DFT results

When the (010) Sc3FeC4 surface (Immm) (4.3 Å thick film) is calculated with HSE06, the average DOS within approximately ±0.2 eV of the Fermi level is 0.318 states/eV per atom, the DOS spin polarization near EF is 25.54 % and the maximum spin magnetic moment on a single atom is 1.969 μ_B.